- Cu3Au-type VIr3, magnesium incorporated on the vanadium sublattice (Mg_V), 25% Mg: AM05 N(E) within ~0.4 eV of EF 0.704 states/eV per atom